Simulation summary

Task: estimate the r²SCAN result for a neutral niobium monovacancy (site 1 of 4) in TaNb₂CN₂ [P3m1] (calculated in a cell of 48 atoms).
Answer: average DOS within approximately ±0.4 eV of the Fermi level 0.300 states/eV per atom

Task: estimate the r²SCAN result for N substituting for C (site 1 of 6) in TiMoSiC3 [P3m1] (1 in 18).
Answer: average DOS within approximately ±0.4 eV of the Fermi level 0.356 states/eV per atom

Task: estimate the vdW-DF-C09 result for a neutral La interstitial in La2RuAgC [P4/mmm] (30-atom cell).
Answer: average DOS within approximately ±0.4 eV of the Fermi level 0.638 states/eV per atom

Task: estimate the r²SCAN result for a neutral Sc vacancy (site 1 of 3) in Sc4TeSe3 [Pmmm] (32-atom cell).
Answer: average DOS within approximately ±0.4 eV of the Fermi level 0.589 states/eV per atom

Task: estimate the r²SCAN result for germanium-site antimony (site 3 of 5) in Ge₅Si₂C [Pm] (substituted fraction x = 1/20).
Answer: average DOS within approximately ±0.4 eV of the Fermi level 0.102 states/eV per atom

Task: estimate the r2SCAN+SOC result for gold-site silver in Sr₈RhAu₂ [C2/m] (substituted fraction x = 1/6).
Answer: average DOS within approximately ±0.4 eV of the Fermi level 0.666 states/eV per atom

Q: What does PBEsol give for germanium-site lead (next to 4 Co) in Sr₂RuCo₃Ge₄ [C222] (substituted fraction x = 1/12) (remark: doubtful: it relaxed to a cell whose proportions differ from the given one's by over 8%)?
A: The average DOS within approximately ±0.4 eV of the Fermi level is 0.615 states/eV per atom.

Q: What does r²SCAN give for indium-site magnesium in Ti₂In [Cmcm] (substituted fraction x = 1/12)?
A: The average DOS within approximately ±0.4 eV of the Fermi level is 1.014 states/eV per atom.

Q: What does r2SCAN+rVV10 give for tin-site arsenic in MgMnSn [P4/nmm] (substituted fraction x = 1/8)?
A: The average DOS within approximately ±0.4 eV of the Fermi level is 0.438 states/eV per atom, the spin polarisation in the vicinity of the Fermi level is -32.96 %, the net spin magnetisation per cell is 30.68 μ_B and the largest atomic spin magnetic moment is 4.009 μ_B.

Q: What does r²SCAN give for a neutral cobalt monovacancy (8-fold site) in MnCo₄Ga₃ [R3̄m] (calculated in a cell of 32 atoms)?
A: The average DOS within approximately ±0.4 eV of the Fermi level is 0.656 states/eV per atom, the spin polarisation in the vicinity of the Fermi level is -9.23 % and the largest atomic spin magnetic moment is 3.524 μ_B.

Q: What does LDA give for the neutral nitrogen self-interstitial in Y₉Al₃N₂ [P3̄m1] (calculated in a cell of 28 atoms)?
A: The average DOS within approximately ±0.4 eV of the Fermi level is 0.523 states/eV per atom.

Q: What does SOGGA give for rhodium-site ruthenium in Sc₄RhNi₂Zn [R3̄m] (substituted fraction x = 1/4)?
A: The average DOS within approximately ±0.4 eV of the Fermi level is 0.652 states/eV per atom.